a wurtzite-phase Al0.67Sc0.33N(0001) layer between two platinum (111) contacts held at the same potential (8 cation planes thick, ordered alloy with zigzag chains of the rarer cation, fcc Pt strained to fit the film, abrupt single-domain model, polarized from bottom to top, with one added N atom in the layer of cation plane 2 from the bottom, one per 55 Å², neutral cell, planes counted from the interface that the polarization points away from) was studied in r2SCAN+rVV10 (remark: not checked against measurements), where its defect-induced band shift relative to the Fermi level in cation plane 1 equals 0.14 eV, its defect-induced band shift relative to the Fermi level in cation plane 2 equals 0.04 eV, its defect-induced band shift relative to the Fermi level in cation plane 3 equals 0.20 eV, its defect-induced band shift relative to the Fermi level in cation plane 4 equals 0.20 eV, its defect-induced band shift relative to the Fermi level in cation plane 5 equals 0.15 eV and its defect-induced band shift relative to the Fermi level in cation plane 6 equals 0.08 eV.